* scandium arsenide (Sc4As3) [P4/nmm], (001) facet: r²SCAN+rVV10 electron work function 4.05 eV